Calculated properties

With r2SCAN, we obtain for Sr2La3In2TaO12 (P2_1/c, monoclinic) a volumetric mass density of 6.80 g/cm³, an energy relative to competing phases of 53 meV atom⁻¹ and a cohesive energy per atom of 6.15 eV/atom.
Calculations on MgIn2Te4 (R-3m, rhombohedral) with r2SCAN+rVV10 yield a magnetization M of 0.00 Bohr magnetons per atom.